{"compound": "EuMn2P2", "space_group": "P-3m1", "method": "r²SCAN", "free-carrier plasma energy without interband screening [eV]": 1.49, "lowest bare plasma energy over all polarisations [eV]": 0.43, "position of the lowest plasmon resonance [eV]": 16.18, "solar energy absorption of an opaque layer [%]": 66, "T_lum (film thickness 10 nm) [%]": 44, "width of the hyperbolic region [eV]": 0.00}
{"compound": "Mg4Au5In", "space_group": "P4/mmm", "method": "r²SCAN", "free-carrier plasma energy without interband screening [eV]": 7.49, "lowest bare plasma energy over all polarisations [eV]": 6.89, "plasmonic FOM (−Re ε/Im ε) at 633 nm": 2.0, "solar energy absorption of an opaque layer [%]": 15, "T_lum (film thickness 10 nm) [%]": 22, "width of the hyperbolic region [eV]": 0.00}
{"compound": "TaRuBe", "space_group": "P-62m", "method": "r²SCAN", "free-carrier plasma energy without interband screening [eV]": 2.64, "lowest bare plasma energy over all polarisations [eV]": 2.30, "position of the lowest plasmon resonance [eV]": 8.42, "solar energy absorption of an opaque layer [%]": 46, "T_lum (film thickness 10 nm) [%]": 13, "width of the hyperbolic region [eV]": 0.00}
{"compound": "Rb3Au7", "space_group": "Cmmm", "method": "r²SCAN", "free-carrier plasma energy without interband screening [eV]": 3.39, "lowest bare plasma energy over all polarisations [eV]": 2.50, "solar energy absorption of an opaque layer [%]": 56, "T_lum (film thickness 10 nm) [%]": 42, "width of the hyperbolic region [eV]": 0.14, "interband ε2 averaged over 800–2500 nm": 13}
{"compound": "V2Mo6Al", "space_group": "C2/m", "method": "r²SCAN", "free-carrier plasma energy without interband screening [eV]": 3.36, "lowest bare plasma energy over all polarisations [eV]": 2.89, "position of the lowest plasmon resonance [eV]": 15.96, "plasmonic FOM (−Re ε/Im ε) at 633 nm": 0.04, "solar energy absorption of an opaque layer [%]": 35, "T_lum (film thickness 10 nm) [%]": 13}
{"compound": "Ca2Au6Ge", "space_group": "Fm-3m", "method": "r²SCAN", "free-carrier plasma energy without interband screening [eV]": 6.32, "position of the lowest plasmon resonance [eV]": 10.61, "plasmonic FOM (−Re ε/Im ε) at 633 nm": 0.49, "solar energy absorption of an opaque layer [%]": 25, "T_lum (film thickness 10 nm) [%]": 27, "interband ε2 averaged over 800–2500 nm": 29}
{"compound": "Li3TiPt4", "space_group": "I4/mmm", "method": "r²SCAN", "free-carrier plasma energy without interband screening [eV]": 5.44, "lowest bare plasma energy over all polarisations [eV]": 5.14, "position of the lowest plasmon resonance [eV]": 9.71, "plasmonic FOM (−Re ε/Im ε) at 633 nm": 0.68, "solar energy absorption of an opaque layer [%]": 31, "T_lum (film thickness 10 nm) [%]": 24}
{"compound": "TaPdSe5", "space_group": "Cmcm", "method": "r2SCAN+rVV10", "free-carrier plasma energy without interband screening [eV]": 3.36, "lowest bare plasma energy over all polarisations [eV]": 0.54, "position of the lowest plasmon resonance [eV]": 6.52, "solar energy absorption of an opaque layer [%]": 51, "T_lum (film thickness 10 nm) [%]": 37, "width of the hyperbolic region [eV]": 0.44}
{"compound": "NbCo2Rh", "space_group": "P4/mmm", "method": "r²SCAN", "free-carrier plasma energy without interband screening [eV]": 4.31, "lowest bare plasma energy over all polarisations [eV]": 4.03, "position of the lowest plasmon resonance [eV]": 13.87, "solar energy absorption of an opaque layer [%]": 38, "T_lum (film thickness 10 nm) [%]": 7, "width of the hyperbolic region [eV]": 0.00}
{"compound": "EuPd2P2", "space_group": "I4/mmm", "method": "r²SCAN", "free-carrier plasma energy without interband screening [eV]": 3.73, "position of the lowest plasmon resonance [eV]": 15.89, "solar energy absorption of an opaque layer [%]": 50, "T_lum (film thickness 10 nm) [%]": 36, "interband ε2 averaged over 800–2500 nm": 24}
{"compound": "Sr2Cu3AuGa4", "space_group": "P-4m2", "method": "r²SCAN", "free-carrier plasma energy without interband screening [eV]": 5.44, "lowest bare plasma energy over all polarisations [eV]": 3.90, "position of the lowest plasmon resonance [eV]": 12.24, "plasmonic FOM (−Re ε/Im ε) at 633 nm": 1.2, "solar energy absorption of an opaque layer [%]": 27, "T_lum (film thickness 10 nm) [%]": 33}
{"compound": "Hf5Al3N", "space_group": "P6_3/mcm", "method": "r²SCAN", "free-carrier plasma energy without interband screening [eV]": 2.72, "lowest bare plasma energy over all polarisations [eV]": 2.06, "position of the lowest plasmon resonance [eV]": 16.99, "plasmonic FOM (−Re ε/Im ε) at 633 nm": 0.02, "solar energy absorption of an opaque layer [%]": 46, "T_lum (film thickness 10 nm) [%]": 25}